{"compound": "reaction HCOOH* → HCO* + OH* on Rh(211) precovered with 1.7 hfac per nm²", "system": "1.78 nm² cell, hfac: hexafluoroacetylacetonate", "method": "harmonic transition-state theory on optB88-vdW//rev-vdW-DF2", "remark": "the same calculation in rev-vdW-DF2 missed its lab check on clean surfaces' barriers; the layer has a lower arrangement that the search missed; the search may have missed a lower arrangement of the layer", "log10 kf(200 °C) in s⁻¹": 4.6, "log10 kf(300 °C) in s⁻¹": 5.9, "log10 kf(400 °C) in s⁻¹": 6.9, "log10 of the site-normalized backward rate constant in s⁻¹ at unit coverages, 300 °C": 1.4}
{"compound": "SiHCl3* → SiHCl2* + Cl* on Ni/Si-terminated NiSi(111) with 2.6 preadsorbed PF3 per nm²", "system": "1.16 nm² of surface per periodic cell", "method": "harmonic transition-state theory on RPBE//rev-vdW-DF2", "remark": "the layer rearranges into a higher form than its reference, and a lower one may exist; the saddle is mainly another motion than the bond's breaking; the reactant is unbound in this method, so this means little", "log10 kf(200 °C) in s⁻¹": -2.2, "log10 kf(300 °C) in s⁻¹": 0.2, "log10 kf(400 °C) in s⁻¹": 1.9}
{"compound": "bond scission of adsorbed CH2CH that gives CH2* and CH* on the Al-terminated (100) surface of NiAl", "method": "harmonic transition-state theory on optB88-vdW//rev-vdW-DF2", "remark": "the same calculation in rev-vdW-DF2 missed its lab check on barriers; only an estimate, as no saddle converged", "log10 kf(200 °C) in s⁻¹": -1.2, "log10 kf(300 °C) in s⁻¹": 1.2, "log10 kf(400 °C) in s⁻¹": 3.0, "log10 of the site-normalized backward rate constant in s⁻¹ at unit coverages, 300 °C": -4.2}
{"compound": "Cl–H bond scission in adsorbed HCl on Mo(321) with a Cl precoverage of 7.2 × 10^14 cm⁻²", "system": "1.11 nm² of surface per periodic cell", "method": "harmonic transition-state theory on optB88-vdW//rev-vdW-DF2", "remark": "the same calculation in rev-vdW-DF2 missed its lab check on clean surfaces' barriers; the saddle has no imaginary mode on a rigid slab; the saddle is mainly another motion than the bond's breaking", "log10 kf(200 °C) in s⁻¹": 12.0, "log10 kf(300 °C) in s⁻¹": 12.0, "log10 kf(400 °C) in s⁻¹": 11.9, "log10 of the site-normalized backward rate constant in s⁻¹ at unit coverages, 300 °C": -3.0}
{"compound": "the reaction Ru(C2H5)Cp(CO)2* → Ru(C2H5)(CO)2* + (Cp)* on Ru(10-11)", "method": "harmonic transition-state theory on RPBE//rev-vdW-DF2", "remark": "DFT didn't follow the whole path", "log10 kf(200 °C) in s⁻¹": 10.4, "log10 kf(300 °C) in s⁻¹": 10.9, "log10 kf(400 °C) in s⁻¹": 11.2, "log10 of the site-normalized backward rate constant in s⁻¹ at unit coverages, 300 °C": -3.0, "log10 of the reactive sticking probability at 300 °C": -2.4}
{"compound": "dissociation of Mo(CO)6* into Mo(CO)5* and CO* on Mo/N-terminated β-Mo2N(001)", "method": "harmonic transition-state theory on optB88-vdW//rev-vdW-DF2", "remark": "the same calculation in rev-vdW-DF2 missed its lab check on barriers; only an estimate, as no saddle converged", "log10 kf(200 °C) in s⁻¹": 9.2, "log10 kf(300 °C) in s⁻¹": 9.8, "log10 kf(400 °C) in s⁻¹": 10.3, "log10 of the site-normalized backward rate constant in s⁻¹ at unit coverages, 300 °C": -2.5, "log10 of the reactive sticking probability at 300 °C": 0.0}
{"compound": "surface dissociation step CH3CH2CH2C* + * → CH3CH2CHC* + H* on Co/Si-terminated CoSi2(110)", "method": "harmonic transition-state theory on rev-vdW-DF2", "remark": "this method missed its lab check on barriers", "log10 kf(200 °C) in s⁻¹": 4.9, "log10 kf(300 °C) in s⁻¹": 6.2, "log10 kf(400 °C) in s⁻¹": 7.2, "log10 of the site-normalized backward rate constant in s⁻¹ at unit coverages, 300 °C": 8.5}
{"compound": "the reaction CH3I* → CH3* + I* on Al/Cu-terminated η2-CuAl(001) (axes b < c < a)", "method": "harmonic transition-state theory on RPBE//rev-vdW-DF2", "log10 kf(200 °C) in s⁻¹": 6.3, "log10 kf(300 °C) in s⁻¹": 7.3, "log10 kf(400 °C) in s⁻¹": 8.0, "log10 of the site-normalized backward rate constant in s⁻¹ at unit coverages, 300 °C": -9.3, "log10 of the reactive sticking probability at 300 °C": -7.1}
{"compound": "the reaction CH3CHCH* → CH2CHCH* + H* on Al-terminated Ni2Al3(10-11)", "method": "harmonic transition-state theory on optB88-vdW//rev-vdW-DF2", "remark": "the same calculation in rev-vdW-DF2 missed its lab check on barriers", "log10 kf(200 °C) in s⁻¹": 2.3, "log10 kf(300 °C) in s⁻¹": 4.2, "log10 kf(400 °C) in s⁻¹": 5.5, "log10 of the site-normalized backward rate constant in s⁻¹ at unit coverages, 300 °C": 0.2}
{"compound": "reaction AlCl* → Al* + Cl* on Al-terminated D023-ZrAl3(110)", "method": "harmonic transition-state theory on rev-vdW-DF2", "remark": "this method missed its lab check on barriers", "log10 kf(200 °C) in s⁻¹": 9.5, "log10 kf(300 °C) in s⁻¹": 10.0, "log10 kf(400 °C) in s⁻¹": 10.3, "log10 of the site-normalized backward rate constant in s⁻¹ at unit coverages, 300 °C": 7.3, "log10 of the reactive sticking probability at 300 °C": 0.0}
{"compound": "dissociation of adsorbed Si2H6 into 2 SiH3* on Si-terminated Mo3Si(110) precovered with 3.7 N(CH3)2 nm⁻²", "system": "1.35 nm² of surface per periodic cell", "method": "harmonic transition-state theory on optB88-vdW//rev-vdW-DF2", "remark": "the same calculation in rev-vdW-DF2 missed its lab check on clean surfaces' barriers; the layer rearranges into a higher form than its reference, and a lower one may exist; an adsorbate has partly split; an adsorbed state may be short-lived; the search may have missed a lower arrangement of the layer", "log10 kf(200 °C) in s⁻¹": 10.5, "log10 kf(300 °C) in s⁻¹": 10.9, "log10 kf(400 °C) in s⁻¹": 11.2}
{"compound": "the reaction Hf(NH)F4* + H* → Hf(NH)F3* + HF* on Hf/N-terminated HfN(100)", "method": "harmonic transition-state theory on r2SCAN+rVV10//rev-vdW-DF2", "remark": "the same calculation in rev-vdW-DF2 missed its lab check on barriers; freeing the products takes more than this barrier; only an estimate, as no saddle converged; a reactant or product has no intact minimum", "log10 of the forward rate coefficient in s⁻¹ per surface site at 200 °C, for unit coverages of the reactants": -24.0, "log10 of the forward rate coefficient in s⁻¹ per surface site at 300 °C, for unit coverages of the reactants": -17.4, "log10 of the forward rate coefficient in s⁻¹ per surface site at 400 °C, for unit coverages of the reactants": -12.9}
{"compound": "conversion of the ring species cyclo[CH(O)CHCHCH2CHCH]* to cyclo[CH(O)CHCHCHCHCH]* with release of H* onto Ir(100)", "method": "harmonic transition-state theory on RPBE//rev-vdW-DF2", "log10 kf(200 °C) in s⁻¹": 6.9, "log10 kf(300 °C) in s⁻¹": 8.0, "log10 kf(400 °C) in s⁻¹": 8.9, "log10 of the site-normalized backward rate constant in s⁻¹ at unit coverages, 300 °C": 4.3}
{"compound": "reaction Ti(CH3)2Cp2* → Ti(CH3)Cp2* + CH3* on Si-terminated C54-TiSi2(111) precovered with 8.8 Cl per nm²", "system": "1.82 nm² of surface per periodic cell", "method": "harmonic transition-state theory on rev-vdW-DF2", "remark": "this method missed its lab check on clean surfaces' barriers; the surface itself rearranges; the layer rearranges into a lower form than its reference; the barrier may be far too high, as the path may not begin at the reactant's lowest pose; counts from the reactant's rearranged layer; the top may be too high, as its layer is in a higher form than the reactant's; may include a further rebuilding of the surface; no saddle, and the path may rise further; may be too fast, as any rise to the separated fragments isn't counted", "log10 kf(200 °C) in s⁻¹": 6.7, "log10 kf(300 °C) in s⁻¹": 7.8, "log10 kf(400 °C) in s⁻¹": 8.6}
{"compound": "the reaction Al(CH3)2Cl* → Al(CH3)2* + Cl* on Al-terminated RuAl(100) precovered with 1.9 dmbd per nm²", "system": "1.61 nm² cell, dmbd: 2,3-dimethylbutadiene", "method": "harmonic transition-state theory on rev-vdW-DF2", "remark": "this method missed its lab check on clean surfaces' barriers; the barrier may be too high, as the path starts above the reactants' lowest state; the saddle has no imaginary mode on a rigid slab; may be too fast, as any rise to the separated fragments isn't counted", "log10 kf(200 °C) in s⁻¹": 4.9, "log10 kf(300 °C) in s⁻¹": 6.4, "log10 kf(400 °C) in s⁻¹": 7.4, "log10 γ (reaction probability per gas-phase collision with the surface, no blocking by the layer, 300 °C)": -0.2}
{"compound": "Al(CH3)F* → Al(CH3)* + F* on a RhAl(110) slab (Al/Rh-terminated) with a preadsorbed Al(CH3) coverage of 6.9 nm⁻²", "system": "1.01 nm² of surface per periodic cell", "method": "harmonic transition-state theory on optB88-vdW//rev-vdW-DF2", "remark": "the same calculation in rev-vdW-DF2 missed its lab check on clean surfaces' barriers; the layer rearranges into a higher form than its reference, and a lower one may exist; an adsorbed state may be short-lived; the saddle has no imaginary mode on a rigid slab; the surface itself rearranges", "log10 kf(200 °C) in s⁻¹": -1.8, "log10 kf(300 °C) in s⁻¹": 0.9, "log10 kf(400 °C) in s⁻¹": 2.8}